Task: estimate the MVS result for the (110) surface of Sr2ZnPAs in Cmc21 (16.3 Å film).
Answer: ionization energy 2.87 eV

Q: What does r2SCAN give for the (010) surface of MgCd2O3 in Cc (10.4 Å film)?
A: The ionization energy is 5.76 eV.

Q: What does TASK give for the CaAuSb (112̄0) surface in P6₃mc (film thickness 4.6 Å)?
A: The ionization energy is 3.38 eV.

Task: estimate the r2SCAN result for the K₂PtH₄ (100) surface in P4₂/mnm (film thickness 5.6 Å).
Answer: ionization energy 4.91 eV

Q: What does r2SCAN give for the ordered Cd₀.₅Zn₀.₅S₀.₅Se₀.₅ (100) surface in Pmn2₁ (film thickness 4.0 Å)?
A: The ionization energy is 6.34 eV.

Q: What does WC give for the (001) surface of orthorhombic LaYO3 in Pnma (5.8 Å film)?
A: The ionization energy is 5.04 eV.

Task: estimate the r2SCAN result for a (110) slab of Rb₂TeO₂F₄ (approximately 10 Å in thickness, {10-10}-oriented in the parent hexagonal frame, potassium in place of the outermost rubidium).
Answer: ionization energy 6.41 eV

Task: estimate the EV93 result for a 2D sheet of Sr₂ZnO₂I₂ in I4/mmm (3 ML).
Answer: ionization energy 4.73 eV